{"compound": "C_O point defect close to the interface of amorphous HfO₂ on amorphous InGa₃Zn₂O₈", "system": "0.1 Å into the amorphous HfO2 from interface 1", "method": "HISS", "remark": "one site in one model; shallow levels aren't counted; includes a wider rearrangement of the stack", "stable charge state q for any E_F in the a-InGa₃Zn₂O₈ gap [e]": 6}